Simulation summary

zircon (ZrSiO4), pair made of substitutional N on the O site and substitutional P on the Si site, charge state +1, Cs symmetry by RPBE at r2SCAN's lattice -> ⟨d(P–O)⟩ over 3 O neighbors of the defect P 1.551 Å, d(N–P) at the defect 1.627 Å